First-principles data

Q: What does strained cells' levels (r2SCAN, without spin-orbit coupling) give for HfCu4Se4 (I-42m, No. 121)?
A: The electron deformation potential is 4.8 eV.

Task: estimate the strained cells' levels (r2SCAN, without spin-orbit coupling) result for SiBr2Cl (C2/m, No. 12).
Answer: electron deformation potential 0.8 eV

Q: What does strained cells' levels (r2SCAN, without spin-orbit coupling) give for ScAgS2 (R3m, No. 160)?
A: The electron deformation potential is 2.2 eV.

Task: estimate the strained cells' levels (r2SCAN, without spin-orbit coupling) result for wurtzite-stannite CdCu2GeS4 (Pmn21, No. 31).
Answer: electron deformation potential 6.0 eV

Task: estimate the strained cells' levels (r2SCAN, without spin-orbit coupling) result for orthorhombic SnZnN2 (Pna21, No. 33).
Answer: electron deformation potential 3.8 eV

Task: estimate the strained cells' levels (r2SCAN, without spin-orbit coupling) result for ZnMg5O6 (C2/m, No. 12).
Answer: electron deformation potential 7.5 eV

Q: What does strained cells' levels (r2SCAN, without spin-orbit coupling) give for chalcopyrite InAgS2?
A: The electron deformation potential is 4.1 eV.

Q: What does strained cells' levels (r2SCAN, without spin-orbit coupling) give for Cd5SeS4 (R3m)?
A: The electron deformation potential is 4.0 eV.

Task: estimate the strained cells' levels (r2SCAN, without spin-orbit coupling) result for HgBaO2 (R-3m, No. 166) (temperature: 300, bands: hse06, carriers: electrons, doping: 19).
Answer: electron deformation potential 1.9 eV

Q: What does strained cells' levels (r2SCAN, without spin-orbit coupling) give for CdCuAgSiTe4 (I-4, No. 82) (temperature: 600, bands: hse06, carriers: electrons, doping: 19)?
A: The electron deformation potential is 5.9 eV.

Q: What does strained cells' levels (r2SCAN, without spin-orbit coupling) give for Ag2ZnGeS4 (Pc) (temperature: 600, bands: hse06, carriers: electrons, doping: 19)?
A: The electron deformation potential is 5.4 eV.

Task: estimate the strained cells' levels (r2SCAN, without spin-orbit coupling) result for Al8SbAs7 (F-43m).
Answer: electron deformation potential 2.0 eV

Task: estimate the strained cells' levels (r2SCAN, without spin-orbit coupling) result for Ag2ZnSnTe4 (I-4).
Answer: electron deformation potential 4.9 eV

Task: estimate the strained cells' levels (r2SCAN, without spin-orbit coupling) result for V2SrO6 (Pnma, No. 62).
Answer: electron deformation potential 0.7 eV

Task: estimate the strained cells' levels (r2SCAN, without spin-orbit coupling) result for Ga4GeSb2Se (I-4) (temperature: 600, bands: hse06, carriers: electrons, doping: 19).
Answer: electron deformation potential 6.0 eV

Q: What does strained cells' levels (r2SCAN, without spin-orbit coupling) give for AgMg2InTe4 (I-42m)?
A: The electron deformation potential is 3.7 eV.

Task: estimate the strained cells' levels (r2SCAN, without spin-orbit coupling) result for ZnHgS2 (R3m, No. 160).
Answer: electron deformation potential 5.4 eV

Task: estimate the strained cells' levels (r2SCAN, without spin-orbit coupling) result for 2H-SnS2.
Answer: electron deformation potential 2.4 eV

Q: What does strained cells' levels (r2SCAN, without spin-orbit coupling) give for Zn3HgTe4 (Pmn21, No. 31)?
A: The electron deformation potential is 6.8 eV.

Task: estimate the strained cells' levels (r2SCAN, without spin-orbit coupling) result for Mg2SnGeN4 (Pc) (temperature: 300, bands: hse06, carriers: electrons, doping: 19).
Answer: electron deformation potential 3.2 eV

Q: What does strained cells' levels (r2SCAN, without spin-orbit coupling) give for In3AsSe3 (Cm)?
A: The electron deformation potential is 3.5 eV.

Task: estimate the strained cells' levels (r2SCAN, without spin-orbit coupling) result for Li2GeSe3 (Cmc21, No. 36).
Answer: electron deformation potential 1.9 eV

Q: What does strained cells' levels (r2SCAN, without spin-orbit coupling) give for Mg5CaO6 (C2/m, No. 12) (temperature: 900, bands: hse06, carriers: electrons, doping: 19)?
A: The electron deformation potential is 7.0 eV.

Q: What does strained cells' levels (r2SCAN, without spin-orbit coupling) give for ScAgBa2O4 (P4/mmm, No. 123)?
A: The electron deformation potential is 2.0 eV.

Task: estimate the strained cells' levels (r2SCAN, without spin-orbit coupling) result for FeSbSe (P21/c, No. 14).
Answer: electron deformation potential 2.0 eV

Task: estimate the strained cells' levels (r2SCAN, without spin-orbit coupling) result for MgAg2GeTe4 (I-4, No. 82).
Answer: electron deformation potential 3.0 eV

Q: What does strained cells' levels (r2SCAN, without spin-orbit coupling) give for gamma-Ca2SiO4 (Pnma, No. 62)?
A: The electron deformation potential is 1.5 eV.

Task: estimate the strained cells' levels (r2SCAN, without spin-orbit coupling) result for zircon-type VScO4.
Answer: electron deformation potential 1.0 eV

Q: What does strained cells' levels (r2SCAN, without spin-orbit coupling) give for VCuO3 (P-1, No. 2) (temperature: 600, bands: hse06, carriers: electrons, doping: 19)?
A: The electron deformation potential is 0.7 eV.

Task: estimate the strained cells' levels (r2SCAN, without spin-orbit coupling) result for Zn2TeS (R3m).
Answer: electron deformation potential 4.7 eV

Task: estimate the strained cells' levels (r2SCAN, without spin-orbit coupling) result for Ca3BO3P (P63/mmc, No. 194).
Answer: electron deformation potential 2.7 eV

Task: estimate the strained cells' levels (r2SCAN, without spin-orbit coupling) result for perovskite BiSrO3.
Answer: electron deformation potential 4.2 eV